Q: What does HSE06 give for NiPtF6 in R-3, no. 148 (remark: doubtful: the cell and its end members may not have kept one structure)?
A: The energy of mixing ΔE_mix (reference states: PtF3 and NiF3, both in space group R-3c) is -377.0 meV/atom.